Simulation summary

With PBEsol, we obtain for AlGaO<sub>6</sub>Sc<sub>2</sub> [#146] a density of 4.531 g/cc, a ⟨d<sub>NN</sub>⟩ of 1.957 Å, a lattice parameter along the a axis of 5.109 Å, a length of lattice vector c of 13.75 Å and a mean distance d<sub>avg</sub> of the 6 nearest atoms from the Sc site of 2.109 Å.
With HSE06@PBE, we obtain for HfO<sub>8</sub>Si<sub>2</sub>Zr [#119] (pressure: 12 GPa) a theoretical E<sub>gap</sub> of 7.2 eV.
With PBE, we obtain for CaH<sub>4</sub>Zn [#65] a volume of 11 Å³/atom.
Calculations on an atomically thin sheet of Bi<sub>2</sub>Se<sub>3</sub> (+1% equibiaxial in-plane strain) with PET-MAD-S 1.6 (machine-learned potential) (remark: without LO-TO splitting) yield an ω<sub>max</sub>(Γ) of 179 1/cm.
With PET-OMat-S (machine-learned potential), we obtain for Ag<sub>2</sub>As<sub>2</sub>HgS<sub>6</sub>Zn [#1] a volume of 23 Å³/atom.
Calculations on AsO<sub>6</sub>Pb<sub>2</sub>Ta [#38] (-1% axial strain in the [001] direction) with PBEsol yield a lattice parameter along the a axis of 8.165 Å, a b lattice parameter of 5.780 Å, a length of lattice vector c of 6.132 Å, a density of 8.793 g/cc, a ⟨d<sub>NN</sub>⟩ of 1.961 Å and a shortest center-to-vertex distance in the As coordination polyhedron of 1.795 Å.
Calculations on Al<sub>3</sub>IrMn<sub>3</sub>Sn [#187] (biaxial ε<sub>∥</sub> = -2.4%, (0001) plane) with r²SCAN yield a largest single-site spin moment (m<sub>max</sub>) of 3.183 μB.
With PBE+D3(BJ), we obtain for Hf<sub>2</sub>Se<sub>6</sub>Zr [#164] (under biaxial strain of +2.4% in the (0001) plane, other dimensions fixed) a ΔE vs. the undeformed cell of 11.34 meV/atom and an average in-plane normal stress (+ tensile, − compressive) of 3.064 GPa.